First-principles data

crystal & symmetry & case & theory & electronic DOS in a window of about ±0.4 eV centered on the Fermi energy [states/eV per atom] \\
\hline
anti-CdI2-type Ta$_{2}$C & - & Ga$_\text{Ta}$, doped with 5.56% gallium & DFT-PBEsol & 0.315 \\
BaPt$_{4}$Si$_{4}$ & I4/m & Sr$_\text{Ba}$, 1 in every 4 substituted & DFT-PBEsol & 0.278 \\
Ta$_{2}$NbC$_{3}$ & P$\bar{3}$m1 & Vac$_\text{C}^{0}$ (site 3 of 3), 48-atom host supercell & HSE12s & 0.286 \\
BaHfAs2 & R-3m & neutral Hf-on-Ba antisite, 28-atom cell & OFR2 & 0.269 \\
MgCu4In & F-43m & - & DFT-PBEsol & 0.393 \\
V$_{2}$Mo$_{2}$Ge$_{3}$Si$_{5}$ & Amm2 & - & MS-B86bl & 0.353 \\
MgPd$_{2}$Ga & Fm$\bar{3}$m & Pd$_\text{Mg}^{0}$, 32-atom host supercell & DFT (LDA) & 0.407 \\
Ru$_{3}$CuAl$_{4}$ & P4/mmm & Zn$_\text{Al}$, doped with 6.25% zinc & DFT-PBEsol & 0.452 \\